crystal; space group; case; expt.; theory; remark; result
CaMoN₂; P6₃/mmc; -; -; HSE06; -; "calculated smallest direct gap 1.734 eV; hole mass (harmonic mean over directions) 0.255 m_e"
CaZn₂SO₆; R3̄; -; -; PBEsol; -; energy of formation -1.59 eV/atom
IrCuPt₄; I422; -; -; PET-OMat-S (machine-learned potential); -; volume 15.6 Å³/atom
CdMg₃Te₄; Pmm2; -; -; HSE06; -; lowest optical phonon at the zone centre (negative if imaginary) 39.19 cm⁻¹
CaPdAl₆; P4/mmm; -1.6% isotropic strain within the (001) plane; -; PBEsol; doubtful; energy relative to the unstrained cell 3.040 meV/atom
WRu3C4; R3m; -; -; PBEsol; -; energy of formation 0.51 eV/atom
V2PtS4Se2; C2/m; -; -; rVV10; -; lowest optical phonon at the zone centre (negative if imaginary) 75.23 cm⁻¹
Hg3Zn3Se2S2Te2; Cm; -; -; r2SCAN+D3(BJ); -; calculated band gap 0.42 eV
La₂Cu₃Si; Pmm2; -; -; PBEsol; -; phonon-limited resistivity at 300 K 52.4 μΩ cm
V2Te; I4/mmm; -; -; PET-OMat-S (machine-learned potential); -; bulk modulus 116 GPa
beta-tungsten monoboride; -; under uniaxial strain of -0.5% in the [001] direction; -; PBEsol; -; lowest optical phonon at the zone centre (negative if imaginary) 151.6 cm⁻¹
wurtzite BP; P63mc; +3% uniaxial strain along [11-20]; unstrained BP (F-43m): density 2.89 g/cm³; r²SCAN; -; "lattice constant a 3.203 Å; lattice constant c 5.285 Å; density 2.908 g/cm³; mean distance to the nearest neighbour 1.959 Å; shortest distance from P to its first shell of neighbours 1.959 Å; longest distance from P to its first shell of neighbours 1.988 Å"
Y₂LuAlO₆; R3̄; +2% isotropic strain within the (101̄0) plane; -; PBEsol; -; "lowest optical phonon at the zone centre (negative if imaginary) 129.9 cm⁻¹; mean electronic relative permittivity 4.279; long-wavelength refractive index (mean over directions) 2.069"
TiTaAlC; P6₃mc; -; -; HSE06; -; density of states within about 0.2 eV of the Fermi level 0.275 states/eV per atom
Cu₂BrI; P4₂cm; -; -; HSE06+D3(BJ); -; lowest optical phonon at the zone centre (negative if imaginary) -29.43 cm⁻¹
delafossite silver indium oxide; R3̄m; -0.8% isotropic strain within the (112̄0) plane; -; r²SCAN; -; "energy relative to the unstrained cell 1.732 meV/atom; mean in-plane stress, positive in tension -2.148 GPa"
Cs2MoCl4Br2; I4/mmm; -; -; HSE06; -; volume 34.6 Å³/atom
SrPdAuSi₂; I4̄m2; -; -; HSE06; -; "elastic constant C33 166.0 GPa; elastic constant C44 55.74 GPa; Poisson's ratio (Hill average) 0.301; longitudinal speed of sound in a polycrystal 4.533 km/s; transverse speed of sound in a polycrystal 2.417 km/s; elastic Debye temperature 300.7 K"
BaBi₂ZrO₆; R3̄; under 1.5 GPa pressure; -; LDA; -; calculated smallest direct gap 2.476 eV
In4AlN5; R3m; -4.5% uniaxial strain along [1-100]; -; PET-OMat-S (machine-learned potential); -; "energy relative to the unstrained cell 14.98 meV/atom; uniaxial stress, positive in tension -6.813 GPa"
rock salt caesium bromide; -; -; CsBr (Pm-3m): band gap 7.3 eV; HSE06; -; calculated band gap 5.37 eV
HfTiGe; I4/mmm; -; -; PBEsol; -; calculated band gap 0.00 eV
MoPtO4; I41md; -; -; PBEsol; -; bulk modulus 225 GPa
In₂PAs; R3̄m; -; -; PET-OMat-S (machine-learned potential); without LO-TO splitting; top optical phonon 342 cm-1
MgSc₂O₄; Cmcm; -; -; PBEsol; -; static permittivity 64.1
Nb2Mo; I4/mmm; -; -; optB88-vdW; -; "density of states within about 0.2 eV of the Fermi level 0.881 states/eV per atom; mean Fermi velocity 5.432 10⁵ m/s"
LaIn; Imma; -; -; optB88-vdW; -; energy of formation -0.51 eV/atom
InGaS₂; R3m; -1% isotropic strain within the (0001) plane; -; LDA; -; "energy relative to the unstrained cell 1.853 meV/atom; mean in-plane stress, positive in tension -1.249 GPa"
barium indium oxide (Ba₂In₂O₅); P4/mmm; -; -; MACE-MPA-0 (machine-learned potential); -; energy of formation -2.14 eV/atom
Zr2CO; P4/mmm; -; -; r²SCAN; -; volume 12.5 Å³/atom
Sr₂Ga₂Si₂PN₅; P1; -; -; HSE06; -; calculated smallest direct gap 3.527 eV
LiSrCuClF₅; P1; -; -; r²SCAN; -; energy of formation -2.67 eV/atom